Relaxed structures from a DFT study of Mo((CH3)3CN)2Cl2 adsorbed on Mo(110) precovered with 6.8 N per nm²

They can include metastable forms and reference structures, such as a clean host or a free molecule. Learned potentials proposed many of the starting structures, and made any amorphous part.

A slab (C8Cl2H18Mo101N14), relaxed in rev-vdW-DF2 with the first 50 atoms held:
143
Lattice="13.6343 0 0 -4.5448 12.8545 0 0 0 25" pbc="T T F"
Mo 0 0 6
Mo 2.727 0 6
Mo 5.454 0 6
Mo 8.181 0 6
Mo 10.907 0 6
Mo -0.909 2.571 6
Mo 1.818 2.571 6
Mo 4.545 2.571 6
Mo 7.272 2.571 6
Mo 9.998 2.571 6
Mo -1.818 5.142 6
Mo 0.909 5.142 6
Mo 3.636 5.142 6
Mo 6.363 5.142 6
Mo 9.089 5.142 6
Mo -2.727 7.713 6
Mo 0 7.713 6
Mo 2.727 7.713 6
Mo 5.454 7.713 6
Mo 8.181 7.713 6
Mo -3.636 10.284 6
Mo -0.909 10.284 6
Mo 1.818 10.284 6
Mo 4.545 10.284 6
Mo 7.272 10.284 6
Mo 0.909 1.286 8.226
Mo 3.636 1.286 8.226
Mo 6.363 1.286 8.226
Mo 9.089 1.286 8.226
Mo 11.816 1.286 8.226
Mo 0 3.856 8.226
Mo 2.727 3.856 8.226
Mo 5.454 3.856 8.226
Mo 8.181 3.856 8.226
Mo 10.907 3.856 8.226
Mo -0.909 6.427 8.226
Mo 1.818 6.427 8.226
Mo 4.545 6.427 8.226
Mo 7.272 6.427 8.226
Mo 9.999 6.427 8.226
Mo -1.818 8.998 8.226
Mo 0.909 8.998 8.226
Mo 3.636 8.998 8.226
Mo 6.363 8.998 8.226
Mo 9.089 8.998 8.226
Mo -2.727 11.569 8.226
Mo 0 11.569 8.226
Mo 2.727 11.569 8.226
Mo 5.454 11.569 8.226
Mo 8.181 11.569 8.226
Mo 0.018 0.002 10.421
Mo 8.168 0.031 10.412
Mo 7.284 2.542 10.422
Mo 1.809 2.572 10.422
Mo 4.496 2.576 10.449
Mo 9.961 2.57 10.422
Mo 0.862 5.11 10.444
Mo 6.314 5.078 10.404
Mo 11.774 5.108 10.432
Mo 0.006 7.731 10.419
Mo 2.727 7.714 10.42
Mo 8.171 7.709 10.423
Mo -3.601 10.34 10.405
Mo 1.879 10.315 10.428
Mo 4.57 10.351 10.409
Mo 0.941 12.832 10.424
Mo 2.758 -0.001 10.481
Mo 10.927 0.024 10.479
Mo 12.725 2.545 10.458
Mo 9.06 5.13 10.493
Mo 3.603 5.158 10.503
Mo -0.864 10.257 10.509
Mo 7.279 10.266 10.488
Mo -2.721 7.7 10.565
Mo 5.442 7.708 10.551
Mo 3.671 1.262 12.544
Mo 6.937 6.368 12.503
Mo 9.423 9.114 12.525
Mo 6.356 1.259 12.558
Mo 11.796 1.36 12.571
Mo 5.472 3.811 12.641
Mo 1.46 6.374 12.606
Mo 1.32 9.04 12.604
Mo 3.943 9.124 12.558
Mo 5.455 11.621 12.58
Mo 0.96 1.271 12.737
Mo 8.091 3.778 12.674
Mo 10.823 3.792 12.654
Mo -0.048 3.85 12.69
Mo -1.208 6.306 12.731
Mo -2.638 11.519 12.736
Mo 0.147 11.593 12.688
Mo 9.132 1.257 12.789
Mo 2.686 3.774 12.809
N -2.723 7.701 12.792
N 5.438 7.738 12.786
Mo 8.255 11.66 12.759
Mo 4.075 6.269 12.904
Mo 9.471 6.287 12.89
Mo -1.31 9.102 12.906
Mo 6.81 9.195 12.925
Mo 2.785 11.57 12.869
N 0.043 7.683 13.487
N 2.749 7.736 13.456
N 8.161 7.759 13.489
N 1.258 2.884 13.807
N -1.435 4.709 13.771
N -3.976 12.512 13.792
N 4.083 4.649 13.891
N 9.438 4.671 13.87
N -1.237 10.738 13.884
N 6.8 10.858 13.872
Cl 4.756 0.56 14.726
H 11.761 2.502 14.72
Mo 7.509 0.644 14.774
H 12.077 0.675 14.759
N 9.381 1.117 14.794
Cl 6.741 3.142 14.912
N 2.769 11.561 14.858
H 1.515 9.062 15.237
C 11.742 1.575 15.323
H 3.944 9.198 15.522
H 0.437 10.413 15.723
C 10.349 1.324 15.894
C 1.345 9.853 15.982
H 12.506 1.719 16.103
H 9.813 3.434 16.076
C 2.564 10.773 16.093
H 6.2 12.059 16.176
C 3.816 9.92 16.344
H 4.722 10.533 16.409
C 9.897 2.543 16.715
C 10.449 0.075 16.779
H 1.178 9.347 16.947
H 8.914 2.355 17.176
H 1.305 12.206 17.165
H 3.703 9.347 17.278
C 2.306 11.759 17.251
H 3.055 12.571 17.276
H 4.957 12.713 17.286
H 10.62 2.747 17.52
H 11.212 0.236 17.555
H 2.365 11.245 18.223
